formula & symmetry & system & theory & mean density of states in a window of roughly ±0.2 eV centred on E$_F$ [states/eV per atom] \\
\hline
Ni$_2$BaAs$_2$ & C2/m & (001) plane strained biaxially by +2% & LDA & 0.761 \\